In3Ga3AlBN8 (space group Cm, #8); DFT-PBE (remark: doubtful: the cell and its end members may not have kept one structure); ΔE_mix vs. Cm In3Ga3Al2N8 and Cm In3Ga3B2N8: 40.69 meV atom⁻¹